Calculated properties

| crystal | space group | theory | result |
|---|---|---|---|
| KSm2Sb3Se8 | Pnma, No. 62 | r2SCAN+rVV10 | lowest optic-mode frequency ω_opt,min -21 cm⁻¹; ω_max(Γ) with LO–TO splitting 225 cm⁻¹ |
| NaTl3Se4 | Cccm, No. 66 | r2SCAN+rVV10 | lowest optic-mode frequency ω_opt,min 20 cm⁻¹; ω_max(Γ) with LO–TO splitting 200 cm⁻¹; frequency of Na vibrating in phase with its periodic images 89 cm⁻¹ |
| PbCl2 | Fm-3m | r2SCAN+rVV10 | lowest optic-mode frequency ω_opt,min 78 cm⁻¹; highest vibrational frequency 197 cm⁻¹ |
| TlDyP2Se6 | P2_1, No. 4 | r2SCAN+rVV10 | lowest optic-mode frequency ω_opt,min 34 cm⁻¹; ω_max(Γ) with LO–TO splitting 508 cm⁻¹; frequency of Tl vibrating in phase with its periodic images 47 cm⁻¹ |
| CsK5O2I2 | P4/mmm, No. 123 | r2SCAN+rVV10 | lowest optic-mode frequency ω_opt,min 22 cm⁻¹; ω_max(Γ) with LO–TO splitting 304 cm⁻¹; frequency of K vibrating in phase with its periodic images 112 cm⁻¹ |
| Bi2InS4Cl | C2/m, No. 12 | r2SCAN+rVV10 | lowest optic-mode frequency ω_opt,min 38 cm⁻¹; ω_max(Γ) with LO–TO splitting 300 cm⁻¹ |
| Rb2Ni3Se4 | Fmmm, No. 69 | r2SCAN+rVV10 | lowest optic-mode frequency ω_opt,min 66 cm⁻¹; ω_max(Γ) with LO–TO splitting 306 cm⁻¹ |
| ScTeCl | C2/m, No. 12 | r2SCAN+rVV10 | lowest optic-mode frequency ω_opt,min 43 cm⁻¹; ω_max(Γ) with LO–TO splitting 326 cm⁻¹ |
| KTi3O5N | Cmcm, No. 63 | r2SCAN+rVV10 | lowest optic-mode frequency ω_opt,min 51 cm⁻¹; ω_max(Γ) with LO–TO splitting 807 cm⁻¹; total bandwidth of hyperbolic dispersion 503 cm⁻¹; ω_min of the polar optical modes 51 cm⁻¹ |
| PuB6 | Pm-3m, No. 221 | DFT (r2SCAN) | lowest optic-mode frequency ω_opt,min 158 cm⁻¹; highest zone-centre vibrational wavenumber excluding the longitudinal-optical (LO) shift 1312 cm⁻¹; root-mean-square vibrational frequency 668 cm⁻¹ |
| UV2O8 | Pnma, No. 62 | r2SCAN+rVV10 | lowest optic-mode frequency ω_opt,min 45 cm⁻¹; ω_max(Γ) with LO–TO splitting 1041 cm⁻¹ |
| Ca3Ru(CN)4 | R3m, No. 160 | r2SCAN+rVV10 | lowest optic-mode frequency ω_opt,min 74 cm⁻¹; ω_max(Γ) with LO–TO splitting 1916 cm⁻¹; total bandwidth of hyperbolic dispersion 377 cm⁻¹; ω_min of the polar optical modes 74 cm⁻¹ |
| CsC2O2 | C2/m | r2SCAN+rVV10 | lowest optic-mode frequency ω_opt,min 60 cm⁻¹; ω_max(Γ) with LO–TO splitting 1788 cm⁻¹; total bandwidth of hyperbolic dispersion 203 cm⁻¹; ω_min of the polar optical modes 92 cm⁻¹ |
| Cu2BeI4 | I-42m, No. 121 | r2SCAN+rVV10 | lowest optic-mode frequency ω_opt,min 54 cm⁻¹; ω_max(Γ) with LO–TO splitting 443 cm⁻¹; frequency of Cu vibrating in phase with its periodic images 117 cm⁻¹ |
| InTeBr | P2_1/c, No. 14 | r2SCAN+rVV10 | lowest optic-mode frequency ω_opt,min 29 cm⁻¹; ω_max(Γ) with LO–TO splitting 224 cm⁻¹ |
| Cs3Bi2Br9 | P-3m1, No. 164 | r2SCAN+rVV10 | lowest optic-mode frequency ω_opt,min 16 cm⁻¹; highest vibrational frequency 195 cm⁻¹ |
| cubic perovskite CsSrCl3 | - | r2SCAN+rVV10 | lowest optic-mode frequency ω_opt,min 21 cm⁻¹; highest vibrational frequency 290 cm⁻¹ |
| CsBa2Br4Cl | I4/mcm, No. 140 | r2SCAN+rVV10 | lowest optic-mode frequency ω_opt,min 39 cm⁻¹; highest vibrational frequency 167 cm⁻¹ |
| ZrCl4 | Cmmm, No. 65 | r2SCAN+D4 | lowest optic-mode frequency ω_opt,min 19 cm⁻¹; ω_max(Γ) with LO–TO splitting 432 cm⁻¹; total bandwidth of hyperbolic dispersion 250 cm⁻¹; ω_min of the polar optical modes 63 cm⁻¹ |
| brannerite-type ZnV2O6 | - | r2SCAN+rVV10 | lowest optic-mode frequency ω_opt,min 78 cm⁻¹; ω_max(Γ) with LO–TO splitting 975 cm⁻¹; total bandwidth of hyperbolic dispersion 673 cm⁻¹ |
| NaBe4P3 | P4/mmm, No. 123 | r2SCAN+rVV10 | lowest optic-mode frequency ω_opt,min 77 cm⁻¹; ω_max(Γ) with LO–TO splitting 632 cm⁻¹; frequency of Na vibrating in phase with its periodic images 105 cm⁻¹ |
| ZnBe2(BO3)2 | P-1, No. 2 | r2SCAN+rVV10 | lowest optic-mode frequency ω_opt,min 103 cm⁻¹; ω_max(Γ) with LO–TO splitting 1497 cm⁻¹; total bandwidth of hyperbolic dispersion 786 cm⁻¹ |
| rhombohedral beta-CuSCN | - | r2SCAN+rVV10 | lowest optic-mode frequency ω_opt,min 120 cm⁻¹; ω_max(Γ) with LO–TO splitting 2206 cm⁻¹; total bandwidth of hyperbolic dispersion 28 cm⁻¹; ω_min of the polar optical modes 120 cm⁻¹ |
| TlInS2-II | - | r2SCAN+rVV10 | lowest optic-mode frequency ω_opt,min 46 cm⁻¹; ω_max(Γ) with LO–TO splitting 289 cm⁻¹ |
| Li2TeCl6 | P42/mnm | r2SCAN+rVV10 | lowest optic-mode frequency ω_opt,min -27 cm⁻¹ |
| Ti2O3(CNO)2 | C2/m, No. 12 | r2SCAN+rVV10 | lowest optic-mode frequency ω_opt,min 88 cm⁻¹; ω_max(Γ) with LO–TO splitting 2282 cm⁻¹; total bandwidth of hyperbolic dispersion 664 cm⁻¹; ω_min of the polar optical modes 115 cm⁻¹ |
| demicheleite-(Br) (BiSBr) | - | r2SCAN+D4 | lowest optic-mode frequency ω_opt,min 26 cm⁻¹; ω_max(Γ) with LO–TO splitting 305 cm⁻¹; total bandwidth of hyperbolic dispersion 150 cm⁻¹; ω_min of the polar optical modes 39 cm⁻¹ |
| NaBaP | P-62m, No. 189 | r2SCAN+rVV10 | lowest optic-mode frequency ω_opt,min 70 cm⁻¹; ω_max(Γ) with LO–TO splitting 263 cm⁻¹; frequency of Na vibrating in phase with its periodic images 162 cm⁻¹ |
| NbO2F | Cc, No. 9 | r2SCAN+rVV10 | lowest optic-mode frequency ω_opt,min 83 cm⁻¹; ω_max(Γ) with LO–TO splitting 1018 cm⁻¹; total bandwidth of hyperbolic dispersion 565 cm⁻¹ |
| TiO(SO4) | Cmc2_1, No. 36 | r2SCAN+D4 | lowest optic-mode frequency ω_opt,min 88 cm⁻¹; ω_max(Γ) with LO–TO splitting 1285 cm⁻¹; total bandwidth of hyperbolic dispersion 909 cm⁻¹; ω_min of the polar optical modes 132 cm⁻¹ |
| NaSc(CN2)2 | P2/m, No. 10 | r2SCAN+rVV10 | lowest optic-mode frequency ω_opt,min 129 cm⁻¹; ω_max(Γ) with LO–TO splitting 2249 cm⁻¹; total bandwidth of hyperbolic dispersion 480 cm⁻¹ |
| Al2WO6 | P-31m, No. 162 | r2SCAN+rVV10 | lowest optic-mode frequency ω_opt,min 267 cm⁻¹; ω_min of the polar optical modes 267 cm⁻¹; spectral width with ε′ < 0 between 30 and 330 cm⁻¹ 23 cm⁻¹ |